{"formula": "AgCl6CsNp", "sg": "Imma, orthorhombic", "xc": "r2SCAN+U", "avg. Bader charge (Cs) [e]": 0.91, "avg. Bader charge (Ag) [e]": 0.60, "avg. Bader charge (Np) [e]": 2.35, "avg. Bader charge (Cl) [e]": -0.64}
{"formula": "AgMg4Sr", "sg": "Pmma, orthorhombic", "xc": "r2SCAN", "avg. Bader charge (Sr) [e]": 1.25, "avg. Bader charge (Mg) [e]": 0.63, "avg. Bader charge (Ag) [e]": -3.75}
{"formula": "BiP3S2Y6", "sg": "C2/m, monoclinic", "xc": "r2SCAN", "avg. Bader charge (Y) [e]": 1.80, "avg. Bader charge (Bi) [e]": -1.65, "avg. Bader charge (P) [e]": -2.01, "avg. Bader charge (S) [e]": -1.57}
{"formula": "CoRuSe2", "sg": "P-4m2, tetragonal", "xc": "r2SCAN+rVV10", "avg. Bader charge (Co) [e]": 0.33, "avg. Bader charge (Ru) [e]": 0.21, "avg. Bader charge (Se) [e]": -0.27}
{"formula": "GaLa3Rh", "sg": "C2/m, monoclinic", "xc": "r2SCAN", "avg. Bader charge (La) [e]": 1.00, "avg. Bader charge (Rh) [e]": -1.62, "avg. Bader charge (Ga) [e]": -1.38}
{"formula": "Ba3AgZn", "sg": "C2/m", "xc": "r2SCAN", "avg. Bader charge (Ba) [e]": 0.80, "avg. Bader charge (Ag) [e]": -1.35, "avg. Bader charge (Zn) [e]": -1.04}
{"formula": "Sr3RhC4", "sg": "C2/m", "xc": "r2SCAN", "avg. Bader charge (Sr) [e]": 1.42, "avg. Bader charge (Rh) [e]": -0.66, "avg. Bader charge (C) [e]": -0.90}
{"formula": "Co4HfIn", "sg": "F-43m, cubic", "xc": "r2SCAN", "avg. Bader charge (Hf) [e]": 1.53, "avg. Bader charge (Co) [e]": -0.41, "avg. Bader charge (In) [e]": 0.12}
{"formula": "Ca2CrO6Re", "sg": "P21/c, monoclinic", "xc": "r2SCAN+U", "avg. Bader charge (Ca) [e]": 1.60, "avg. Bader charge (Cr) [e]": 1.89, "avg. Bader charge (Re) [e]": 2.53, "avg. Bader charge (O) [e]": -1.27}
{"formula": "Al4CaRhSi2", "sg": "P4/mmm, tetragonal", "xc": "r2SCAN", "avg. Bader charge (Ca) [e]": 1.39, "avg. Bader charge (Rh) [e]": -4.35, "avg. Bader charge (Al) [e]": 1.77, "avg. Bader charge (Si) [e]": -2.05}
{"formula": "LiCa2C3H", "sg": "P4/mbm", "xc": "r2SCAN", "avg. Bader charge (Li) [e]": 0.87, "avg. Bader charge (Ca) [e]": 1.44, "avg. Bader charge (C) [e]": -0.98, "avg. Bader charge (H) [e]": -0.81}
{"formula": "Au9Sc3Zn2", "sg": "Immm, orthorhombic", "xc": "r2SCAN", "avg. Bader charge (Sc) [e]": 1.71, "avg. Bader charge (Au) [e]": -0.71, "avg. Bader charge (Zn) [e]": 0.61}